harmonic transition-state theory on RPBE//rev-vdW-DF2 gives the reaction Si(CH3)(N(CH3)2)* → SiN(CH3)2* + CH3* on W(110) a log₁₀ of the forward rate constant k_f (s⁻¹) at 200 °C of -0.3, a log₁₀ of the forward rate constant k_f (s⁻¹) at 300 °C of 2.0, a log₁₀ of the forward rate constant k_f (s⁻¹) at 400 °C of 3.5 and a log10 k_b (s⁻¹ per site, unit coverages) at 300 °C of -3.2. r2SCAN predicts that an O atom (of a hydroxyl; neighbours Ga at 2.01 Å (which has 5 O), Ga at 2.11 Å (5 O), Zn at 2.19 Å (4 O); H at 0.967 Å; 0.97 Å from the defect) at interstitial H (charge -1; as a hydroxyl; nearest metals Ga at 2.5 Å, Zn at 2.6 Å, Ga at 2.7 Å, Zn at 2.8 Å and Ga at 3.0 Å) in Ga-Zn-O in the amorphous phase (Ga:Zn at. ratio 5:1) (remark: not checked against measurements; a learned potential made the glass; metals trap two of the electrons; without the cell's charged background, about 0.2 eV higher per unit of positive charge; with the core hole its sign may differ) has an initial-state O 1s core-level binding energy shift relative to the O average in the defect-free film of 0.34 eV and a defect-induced initial-state shift in the O 1s binding energy of the same atom of 0.40 eV. r2SCAN+rVV10 gives the reaction O-AlEt2* + N2O → O-AlEt(OEt)* + N2 (oxidant's insertion; following O-H* + AlEt3 → O-AlEt2* + C2H6; the grafted Al is bonded to one O and one OH of the surface) on α-cristobalite SiO2(101) with 4.9 single silanols per nm² (1.63 nm² cell) a TS bond length of the new Al-O bond of 1.90 angstrom, a TS bond length of the new C-O bond of 2.29 angstrom, a TS bond length of the scissile Al-C bond of 2.14 angstrom, a TS bond length of the scissile O-N bond of 1.47 angstrom and a lower bound on the imaginary frequency of the transition state of 716 1/cm. rev-vdW-DF2 gives the bond-breaking step (CH3)2NNH2* → CH3N(CH2)NH2* + hydrogen adatom on ruthenium (0001) with a preadsorbed C2H5 density of 4.9 nm⁻² (slab cell with a surface area of 1.02 nm²) (remark: this method missed its lab check on clean surfaces' barriers; the layer has a lower arrangement that the search missed; the search may have missed a lower arrangement of the layer) an activation energy from the adsorbed reactant of 0.80 eV and a change in apparent activation energy relative to the clean surface, both measured from the gas phase of 1.16 eV. r2SCAN+rVV10 gives antipolar orthorhombic (Pbca) Hf0.5Zr0.5O2 with Zn on 6.25% of the cation sites and W on 6.25% of the cation sites (stress-free, one quasi-random Hf14Zr14Zn2W2O64 cell) (remark: not checked against measurements) a calculated VBM–CBM gap (counting any defect levels) of 2.79 eV. HSE06 on r2SCAN geometries predicts that a Zn atom (bonded to 4 O; to 5 O without the defect; 2.92 Å from the defect) at an O vacancy (charge +2; the missing O was bonded to 3 In and 1 Zn; nearest metals In at 2.2 Å, In at 2.4 Å, In at 2.4 Å, Zn at 2.9 Å and Ga at 3.5 Å) in amorphous In-Ga-Zn oxide (In:Ga:Zn = 2:1:1) (remark: such values missed their lab check; a learned potential made the glass; includes a lasting rearrangement of the glass) has a ⁶⁷Zn quadrupole coupling constant (C_Q) of 12.6 MHz. r2SCAN predicts that a Zn atom (bonded to 3 O; to 4 O without the defect; 2.96 Å from the defect) at interstitial H (charge -1; as a hydroxyl; nearest metals Ga at 2.4 Å, Zn at 2.5 Å, Zn at 2.5 Å, Zn at 2.7 Å and Zn at 2.7 Å) in amorphous Ga-Zn oxide (Ga:Zn = 1:2) (remark: such values missed their lab check; a learned potential made the glass; metals trap two of the electrons, and in HSE06 such forms are almost never as stable as charge +1; includes a lasting rearrangement of the glass) has a ⁶⁷Zn quadrupole coupling constant (C_Q) of 59.2 MHz and an asymmetry η_Q of the quadrupole coupling tensor of 0.18. r2SCAN ΔSCF gives an O atom (neighbours Ga at 1.81 Å (which has 4 O), Ga at 1.84 Å (4 O), Ga at 2.03 Å (5 O)) in a-Ga2O3 (pristine structure from quench run 7) (remark: not checked against measurements; a learned potential made the glass) an O 1s core-level binding energy shift relative to the O average in the defect-free film of 0.47 eV.